First-principles data

- ZnCdAl₂Cl₈ [P1, #1]: optB88-vdW (remark: doubtful: it includes the strain energy of another functional's geometry) formation energy -1.53 eV per atom
- Ca₂ZnCd₃Ga₂Al₂ [C2, #5], +1.5% [001]/[010] shear strain: N12 density of states within about 0.2 eV of the Fermi level 0.316 states/eV per atom, energy relative to the unstrained cell 0.498 meV/atom, shear stress 0.517 GPa
- Ag4SnSb [P4mm]: PBEsol formation energy 0.01 eV per atom
- TiMoCN [I4̄m2, #119], in the TiNbCN lattice: WC calculated band gap 0.00 eV
- MgY₃O [Pm3̄m, #221]: HSE06 density of states within about 0.2 eV of the Fermi level 0.379 states/eV per atom
- lutetium monosilicide [Cmcm, #63]: HSE06 volume 20.1 Å³ per atom
- Heusler ScCo₂Sn, +1.5% (001) biaxial strain: LDA net magnetic moment 0.26 μB per atom [observed: unstrained ScCo2Sn (Fm-3m): saturation moment per atom = 0.255 μB (at 4.2 or 5 K)]
- TiNi₂Pt₂ [C2/m, #12]: PBEsol formation energy -0.53 eV per atom
- Zr2WTi3 [R-3m]: PET-OMat-S (machine-learned potential) lowest optical phonon at the zone centre (negative if imaginary) -31.47 cm⁻¹
- LaSc₂Zn [P4/mmm, #123]: LDA density of states within about 0.2 eV of the Fermi level 1.404 states/eV per atom
- silicon diselenide [I4̄2d, #122]: PET-OMat-S (machine-learned potential) (remark: doubtful: it includes the strain energy of another functional's geometry) formation energy -0.41 eV per atom [observed: SiSe2 (phase not stated): formation enthalpy = -177.6 kJ/mol (single crystal, 298.15 K, fluorine combustion calorimetry)]
- NbAuLi [Cmme], on the lattice of NbAuAg: r2SCAN lowest optical phonon at the zone centre (negative if imaginary) 38.43 cm⁻¹
- BaSr₃SbBr₅ [Imm2, #44], -2.4% (010) biaxial strain: PBEsol calculated band gap 1.17 eV
- WSe3 [Pm-3m], +1.6% biaxial strain in the (001) plane: r2SCAN (remark: doubtful: the k-mesh, or the interpolation on it, may be too coarse; without LO-TO splitting) highest zone-center phonon frequency 231 cm⁻¹
- Y₂Ga₃Al₃ [Pmmm, #47]: PBEsol elastic Debye temperature 398.1 K
- CdHg₃Te₄ [Amm2, #38]: SG4 volume 34.5 Å³ per atom
- Ga₄AlP₃NSb [Cm, #8]: PBEsol volume 19.4 Å³ per atom
- Rb2CN2 [C2/m]: LDA mean electron effective mass 0.61 electron masses
- BaSrCa₄La₂Ni₂ [I4/mmm, #139]: AM05 volume 34.4 Å³ per atom
- MgCu₂SiSeTe₃ [Cm, #8], +0.75% (001) biaxial strain: PET-MAD-S 1.6 (machine-learned potential) (remark: without LO-TO splitting) highest zone-center phonon frequency 364 cm⁻¹
- ScTiMo4 [F-43m]: r2SCAN density 7.579 g/cm³, mean distance to the nearest neighbour 2.794 Å, lattice constant a 7.475 Å, mean distance from the Ti site to its 16 nearest neighbours 3.134 Å
- Ba₂ZnSbO₆ [Fm3̄m, #225]: r2SCAN+D3(BJ) formation energy -2.21 eV per atom
- MoPtAl₂ [P4/mmm, #123]: HISS volume 14.5 Å³ per atom
- SrBe₂N₂ [I4/mcm, #140]: MN12-SX calculated band gap 3.07 eV